{"formula": "o-HfO2", "sg": "Pca2_1", "case": "complex of Ti at the Hf position and an O-site vacancy, charge -2, spin 1, on the O site with 4 Hf at a mean 2.18 Å, about C1 symmetry, nucleus: Ti with 6 O at 2.19 to 2.36 Å, part of the defect and with the most spin", "xc": "DD-PBE0 on HSE06 geometries", "remark": "the electron may be partly the host's own", "Voronoi spin population of the atom [electrons]": 1.619}
{"formula": "4H-SiC", "case": "complex of B at the Si position and vanadium at the Si position, 4H polytype, charge -1, spin 1/2, on the hexagonal site of Si and the quasi-cubic site of Si, about C1 symmetry, nucleus: Si with 4 C at 1.86 to 1.89 Å, 3.09 Å from the atom with the most spin", "xc": "DD-PBE0 on HSE06 geometries", "Voronoi spin population of the atom [electrons]": 0.009}